Simulation summary

tetragonal Cs2NiBrCl6 (I4/mmm) was studied in r2SCAN+U+rVV10, where its principal component of the electric field gradient at the cesium site equals -0.46 ×10²¹ V/m², its cesium electric field gradient (EFG) asymmetry parameter equals 0.10, its size of the Cs NMR quadrupolar coupling CQ equals 0.038 MHz, its frequency of the uppermost Cs NQR line equals 0.008 MHz, its principal component of the electric field gradient at the nickel site equals 13.0 ×10²¹ V/m² and its nickel electric field gradient (EFG) asymmetry parameter equals 0.00.
NbIr (P4/mmm) was studied in r2SCAN, where its heat of formation equals -0.6 eV atom⁻¹.
Within r2SCAN, SrGe(AsO4)2 (C2/m) is found to have a r2SCAN Eg w/o SOC of 3.74 eV.
La2YNi (Cmcm) was studied in r2SCAN, where its La 5d projected DOS at the Fermi level (states/eV per La atom) equals 0.80, its La 4f projected DOS at the Fermi level (states/eV per La atom) equals 0.090, its Y 4d projected DOS at the Fermi level (states/eV per Y atom) equals 0.99 and its Ni 3d projected DOS at the Fermi level (states/eV per Ni atom) equals 0.35.